Computed values

At the BEEF-vdW level, Zn3TaNb2F18 (space group Immm) (remark: doubtful: it includes the strain energy of another functional's geometry) shows a mixing energy relative to ZnNbF₆ and ZnTaF₆ in the Fm3̄m structure of -7.927 meV per atom.